DFT results

rutile TiO2 with 2 Al_Ti and 1 V_O per 8-f.u. cell (SQS, no configurational averaging, zero stress, space group: Cm, axes: ideal rutile cell, a ≤ b) was studied in r2SCAN+rVV10 (remark: not checked against measurements; undoped rutile TiO2 comes out much too soft; includes local shifts around the defects), where its mean polar displacement Δ_Ti along a equals 0.072 Å, its polar displacement parallel to b averaged over titanium sites equals 0.072 Å, its polar displacement parallel to c averaged over titanium sites equals 0.007 Å and its point-charge polarization with formal ionic charges equals 9.2 μC/cm².
The reaction SiH2Cl* → SiH2* + Cl* (further dissociation; following SiH2Cl2 → SiH2Cl* + Cl*; the grafted Si is bonded to three Cu of the surface) on bare Cu(111) facet (0.88 nm² surface cell) was studied in transition-state theory on rev-vdW-DF2//r2SCAN+rVV10 (remark: not checked against measurements), where its log10 k (k in s⁻¹) at 100 °C equals 7.9, its log10 k (k in s⁻¹) at 200 °C equals 8.9, its log10 k (k in s⁻¹) at 300 °C equals 9.5 and its log10 k (k in s⁻¹) at 400 °C equals 9.9.
the CoSi2(110) surface reaction SiH2N(C(CH3)(NCH(CH3)2))(CH(CH3)2) → SiHN(C(CH3)(NCH(CH3)2))(CH(CH3)2) + H (Co/Si termination, all species adsorbed) was studied in harmonic transition-state theory on r2SCAN+rVV10//rev-vdW-DF2 (remark: the same calculation in rev-vdW-DF2 missed its lab check on barriers), where its log10 of the forward rate constant in s⁻¹ at 200 °C equals 11.8, its log10 of the forward rate constant in s⁻¹ at 300 °C equals 12.1, its log10 of the forward rate constant in s⁻¹ at 400 °C equals 12.4 and its log₁₀(k_−1/s⁻¹), reverse step, per site with θ = 1 for each reacting adsorbate, T = 300 °C equals 10.4.
A tungsten-on-silicon substitution in zinc-blende Ge0.5Si0.5 (optimal growth conditions for doping, W at -0.93 eV and Si at 0 eV on a chemical-potential scale where the pure elements are 0) was studied in r2SCAN with HSE06 band edges (remark: not checked against measurements), where its formation energy at the VBM for charge state 0 equals 4.53 eV, its formation energy at the VBM for charge state -1 equals 5.59 eV and its formation energy ΔEf with the Fermi level at the center of the bandgap equals 4.53 eV.